the Si-terminated CoSi2(111) surface with one Si atom at 4.5 Å depth replaced by Al was studied in rev-vdW-DF2 (remark: this method missed its lab check on pure metals; the thin clean slab is slightly more stable with its upper planes slid), where its E_f(Al_Si) with respect to solid Al and Si equals 0.09 eV and its E_seg (vs. equivalent site 6.1 Å deep, negative when this site is preferred) equals 0.00 eV.
the gas-phase dissociative ionization e⁻ + SiHClI2 → SiHClI⁺ + I + 2 e⁻ was studied in ωB97M-V//ωB97X-D3(BJ) (remark: not checked against measurements), where its thermodynamic energy threshold E_thr at 0 K equals 10.52 eV.
Within a collision-limit estimate on ωB97M(2)//PBE0-D3(BJ), the gas-phase reaction ZnCl(NHtBu) → ZnCl + NHtBu (remark: not checked against measurements) is found to have a log10(k∞,max/s⁻¹) at 200 °C of -17.6, a log10(k∞,max/s⁻¹) at 300 °C of -11.3 and a log10(k∞,max/s⁻¹) at 400 °C of -6.9.
The reaction [C4H9S]* + AlCl3 → Cl* + [C4H9S]AlCl2* at a full inhibitor layer of butanethiol (bound by BuSH → C4H9S* + ½ H2; 5.7 per nm²), less one molecule per cell, on bare ruthenium(0001) (slab cell with a surface area of 1.57 nm²) was studied in optB88-vdW//r²SCAN+rVV10 (remark: not checked against measurements; a higher saddle may lie on the way; an unconfirmed saddle), where its E_TS − E(separated reactants) equals -1.49 eV and its E_a from the adsorbed state equals 0.63 eV.
monoclinic VCl4 (vanadium chloride) (P2_1/c) was studied in RPBE//rev-vdW-DF2 (remark: not checked against measurements; open d shells are described poorly without a U), where its enthalpy of formation equals -1.15 eV per atom.
gaseous IrO (name: iridium monoxide) was studied in CCSD(T)//ωB97X-D3(BJ) (remark: not checked against measurements; a ground state's spin is unsure), where its VIE equals 9.28 eV and its IP_ad equals 9.27 eV.
the reaction CCCC* → 2 C2* on Si-terminated tetragonal MoSi2(112) was studied in optB88-vdW//rev-vdW-DF2 (remark: not checked against measurements), where its reaction energy with each species adsorbed separately equals 0.96 eV.
TiO2 in the rutile structure with Ti partially replaced by In and Sb (2 and 2, respectively, in 8 formula units) (lowest-energy config. found, stress = 0, SG Cm, ideal rutile axes, a ≤ b) was studied in DFT (PBEsol) (remark: the same calculation in r2SCAN+rVV10 missed its lab check; functionals disagree on whether it's polar; the cell is polar, so this may be a frozen ferroelectric's response; undoped rutile TiO2 comes out much too soft), where its soft-mode wavenumber along a equals 230 cm^-1, its soft TO mode frequency for E ∥ b equals 230 cm^-1, its soft-mode frequency along the c axis equals 38 cm^-1, its Δε_soft/ε_ion along a equals 0.28, its proportion of the ionic dielectric response along b arising from the soft phonon equals 0.28 and its soft-mode dielectric strength normalised to the sum over all polar phonons (E ∥ c) equals 0.78.
Within a collision-limit estimate on PBE0-D3(BJ), the gas-phase reaction CoCl2(CO) → CoCl2 + CO (remark: not checked against measurements; a ground state's spin is unsure) is found to have a log10(k∞,max/s⁻¹) at 200 °C of 10.9, a log10(k∞,max/s⁻¹) at 300 °C of 11.8 and a log10(k∞,max/s⁻¹) at 400 °C of 12.4.
A knocked-on carbon atom in cubic C (Fd-3m) (primary knock-on atom with 4 bonds to C, directed along [-1 -0.52 -0.09], 43° from head-on with a bonded neighbor, aimed 0.8 Å wide of the C atom 2.4 Å ahead, 184-atom system at 0 K) was studied in r²SCAN molecular dynamics, where its peak displacement of the struck atom (39.1 eV recoil) equals 2.64 Å and its peak displacement of the struck atom (42.8 eV recoil) equals 3.41 Å.
Within r²SCAN+rVV10 on rescaled rev-vdW-DF2 geometries, Ga in place of one Si atom in the top plane of the Si-terminated MnP-type RhSi(011) surface (crystal axes b, a, c in order of increasing length) (remark: the same calculation in rev-vdW-DF2 missed its lab check on pure metals) is found to have an energy change on replacing one silicon atom with gallium drawn from gaseous GaH3 less 3/2 H2, the removed atom going to solid silicon of -1.38 eV and an E_seg (vs. equivalent site 4.2 Å deep, negative when this site is preferred) of -0.53 eV.
Within r2SCAN meta-GGA, Si on Hf's site next to interstitial O in monoclinic HfO2 (P21/c) (charge -2, at a 3-fold site of O, C1 symmetry, local vibrational mode: the 3rd highest of 3) (remark: its lab check passed, but had no case like this; may lie within the host's longitudinal optical band) is found to have a harmonic vibrational frequency of 843 cm^-1 and a harmonic wavenumber for ²⁸Si → ³⁰Si isotopic substitution at the Si atom of the defect of 837 cm^-1.
An In atom (with a share of the trapped electrons; neighbours O at 2.03, 2.12 and 2.18 Å; nearest metal Ga at 2.83 Å; 3.03 Å from the defect) at interstitial H (charge -1; as a hydroxyl; nearest metals Ga at 2.6 Å, In at 2.9 Å, In at 3.0 Å, Ga at 3.8 Å and Zn at 3.8 Å) in low-density a-InGaZnO4 (ρ = 4.75 g/cm³) was studied in r2SCAN meta-GGA (remark: such values missed their lab check, which had only other elements; a learned potential made the glass; metals trap two of the electrons, and in HSE06 such forms are almost never as stable as charge +1), where its C_Q(¹¹⁵In) equals -237 MHz and its quadrupole asymmetry parameter η equals 0.84.
the reaction MoCp2* + O* → Mo(cyclo[CCHCHCHCH])(Cp)* + OH* on Mo(111) was studied in RPBE//rev-vdW-DF2 (remark: this method puts whole depositions too far uphill), where its reaction energy with each species adsorbed separately equals 0.19 eV.
Within transition-state theory on HSE06-D3(BJ)//r²SCAN+rVV10, trichloro(cyclopentadienyl)hafnium adsorbed on a full inhibitor layer of acetylacetone (enol) (bound by Hacac + NH2* → C5H7O2* + NH3; 3.4 per nm²), less one molecule per cell, on a-Si3N4 with 4.3 NH2/nm² and 4.3 NH/nm² (slab cell with a surface area of 1.16 nm²) (remark: not checked against measurements; one patch of a glass that a learned potential made; the slab has a lower form; with estimated vibrations) is found to have a molecular desorption activation energy from the local Arrhenius slope at 250 °C of 0.96 eV, a log10(k_des/s⁻¹) for molecular desorption at 150 °C of 9.3, a log10(k_des/s⁻¹) for molecular desorption at 250 °C of 11.5 and a log10(k_des/s⁻¹) for molecular desorption at 350 °C of 13.0.
CH2CHC on the γ-TiAl(110) surface terminated by Al was studied in optB88-vdW//rev-vdW-DF2 (remark: the same calculation in rev-vdW-DF2 missed its lab check), where its formation energy w.r.t. CH4(g) + H2(g) equals 3.03 eV.
Within r2SCAN meta-GGA, Bi diffusion along the Σ5 (310)[001] symmetric tilt grain boundary in fcc Cu (remark: this method missed its lab check; may depend on the cell's width) is found to have a segregation energy, E_seg, with respect to the most stable bulk site in Cu (negative for attraction) of -1.65 eV.
Within PW6B95-D3(BJ)//ωB97X-D3(BJ), the reactant complex of the gas-phase reaction Al(CH3CH(CH3)O)(CH3)2 + cyclo[NHSiH2NHSiH2] → Al(cyclo[NSiH2NHSiH2])(CH3)2 + CH3CH(CH3)OH (singlet; second reactant: a molecular model of a silazane ring of two Si; surface modeled: silicon nitride) (remark: not checked against measurements; a structure keeps a stray imaginary mode) is found to have an enthalpy relative to the separated reactants at 298 K of -93.8 kJ/mol.
normal Si-Si bond near the interface between Si(001) and Si4O5N2 (1.0 Å into the Si from interface 1, total charge 0, reaction: among the atoms of Si-Si + HCl, a step that breaks Si-Si and Cl-H and forms Si-H, Si-Cl and Si-H) was studied in RPBE (remark: one path at one site in one model; not checked against measurements), where its reaction energy equals 0.61 eV.
Within r²SCAN+rVV10, the etch step (*Ge)SiF3 + HF(g) → *GeH + SiF4(g) (HF breaking the last Si-Ge back bond; once the site has reacted with 2 F2; Ge in place of two of the site's Si neighbours) on Si(100)-(2×1), with one F on each dimer atom (1.18 nm² cell) (remark: not checked against measurements) is found to have an adsorption energy before reaction (negative if bound) of -0.35 eV.
Within r²SCAN molecular dynamics, a knocked-on oxygen atom in Al2O3 (aluminum oxide) (corundum phase, 190 atoms, 0 K, one run, recoil atom 4-fold coordinated by Al, initial kinetic energy 22.6 eV, directed at ≈3° to [-1010] and 48° to the vector toward a coordinating atom, along a line passing 0.1 Å from the O atom 2.5 Å in front) is found to have a PKA displacement at t = 2.73 fs of 0.44 Å, a PKA displacement at t = 4.1 fs of 0.65 Å, a PKA displacement at t = 5.51 fs of 0.85 Å, a PKA displacement at t = 8.67 fs of 1.21 Å, a PKA displacement at t = 12.81 fs of 1.52 Å and a PKA displacement at t = 19.51 fs of 1.82 Å.
Within harmonic transition-state theory on optB88-vdW//rev-vdW-DF2, Al–Br scission in adsorbed Al(CH3CH(CH2)CH3)3Br yielding surface-bound Al(CH3CH(CH2)CH3)3 and Br fragments on Al/Sc-terminated Al3Sc(111) (remark: the same calculation in rev-vdW-DF2 missed its lab check on barriers; only an estimate, as no saddle converged) is found to have a log10 of the rate constant of the forward reaction in s⁻¹ at 200 °C of 8.8, a log10 of the rate constant of the forward reaction in s⁻¹ at 300 °C of 9.5, a log10 of the rate constant of the forward reaction in s⁻¹ at 400 °C of 10.0 and a log10 of the reverse reaction rate per site in s⁻¹ at unit coverages and 300 °C of 6.9.
[Mg(H2O)6]²⁺ + HO2⁻ = [Mg(HO2)(H2O)5]⁺ + H2O (aqueous) (ligand, in any protonation state: peroxide) was studied in ωB97M-V/SMD//B3LYP-D4 with 12 explicit outer waters (remark: this method missed its lab check; the method's mean absolute error on like measurements is 1.8 log units), where its base-10 logarithm of the binding constant K at 25 °C equals 3.3 and its standard Gibbs free energy change for the reaction at 25 °C equals -18.9 kJ/mol.
The reaction N-H* + N-AlMe(OiPr)* → (N)2Al(OiPr)* + CH4 (later ligand exchange; following N-H* + AlMe2(OiPr) → N-AlMe(OiPr)* + CH4; the grafted Al is bonded to one N and one NH2 of the surface) on NH2- and H-covered AlN(10-10), each outermost Al bearing one NH2 and each outermost N one H (lateral cell area of 0.93 nm²) was studied in RPBE//r²SCAN+rVV10 (remark: r2SCAN+rVV10 missed its lab check on barriers; may be largely strain), where its activation energy equals 1.46 eV and its backward barrier from the adsorbed products equals 1.53 eV.
one Br atom on free-standing monovacancy (V_C) graphene was studied in r²SCAN+rVV10 (remark: barely checked against measurements), where its energy released on binding the free atom at its most stable site equals 2.37 eV and its energy relative to ½ Br2 (at its deepest site) equals -1.21 eV.
the gas-phase dissociative ionization e⁻ + GeF4(PMe3) → GeF3(PMe3) + F⁺ + 2 e⁻ was studied in PBE0-D3(BJ)//ωB97X-D3(BJ) (remark: not checked against measurements), where its thermodynamic energy threshold E_thr at 0 K equals 22.46 eV.
the gas-phase TaF5···AlH(CH3)2 adduct formed prior to ligand exchange to TaHF4 and Al(CH3)2F (in the singlet electronic state) was studied in ωB97X-D3(BJ), where its entropy relative to the separated reactants at 298 K and 1 bar equals -179.7 J/(mol K), its r_Ta–C (extra reactant–reactant bond) equals 2.34 Å, its Ta–C Mayer BO (additional inter-reactant bond) equals 0.66 and its net Hirshfeld charge on the first reactant moiety equals -0.08 e.
Within HSE06 on r²SCAN geometries, ZnO (P63mc) with Sc on 2.78% of the Zn sites (1.2×10²¹ cm⁻³) (periodic array of neutral dopants, at the undoped r2SCAN lattice, no spin-orbit coupling) (remark: not checked against measurements) is found to have a root-mean-square matrix element for electron scattering by dopants, multiplied by the cell volume, at wavevector transfer 0.60 Å⁻¹ and 1.05 eV from the band edge of 18 eV Å³.
Within r²SCAN-D4/SMD//B3LYP-D4, aqueous-phase scission of the silicon–oxygen bond in Si(OH)F2-OSiH3 (a molecular model for SiO2) by the H2F3⁻ ion (associative attack at 1 molar etchant, with 3 more water molecules included explicitly) (remark: this method missed its lab check; the change with temperature is unreliable) is found to have a log10 of the Eyring rate constant per bond (s⁻¹) at 80 °C and 1 M etchant of 8.8.
Within binary-encounter-Bethe (BEB) theory on Hartree-Fock orbitals with an ωB97M-V threshold, gaseous SbOF (name: fluorooxoantimony) (remark: not checked against measurements) is found to have a Maxwellian electron-impact ionization rate coefficient at T_e = 2 eV of 1e-16 m³/s, a Maxwellian electron-impact ionization rate coefficient at T_e = 3 eV of 9.3e-16 m³/s, a Maxwellian electron-impact ionization rate coefficient at T_e = 5 eV of 6.7e-15 m³/s and a Maxwellian electron-impact ionization rate coefficient at T_e = 10 eV of 3.8e-14 m³/s.
a single O2 molecule in an interstitial position in amorphous 1:2 In-Ga oxide (charge -2, as a peroxide ion, with O bonded to Ga at 1.98 Å, In at 2.19 Å, and O bonded to In at 2.19 Å, In at 2.20 Å) was studied in r2SCAN meta-GGA (remark: a learned potential made the glass), where its r(O–O) equals 1.479 Å, its harmonic frequency of the defect's highest localized mode with the host clamped equals 869 cm^-1 and its mean Bader charge on those oxygen atoms equals -0.70 e.
Li substituting for In (Li_In) in zinc-blende InP (F-43m) (most favourable atomic arrangement for each defect charge) was studied in r2SCAN meta-GGA, where its double acceptor level (−1/−2) above E_v equals 0.20 eV, its pressure coefficient of the energy separation from the VBM up to the (-1/-2) level equals -1 meV/GPa and its pressure coefficient of the (-1/-2) transition level relative to the conduction band, as depth below the CBM equals 86 meV/GPa.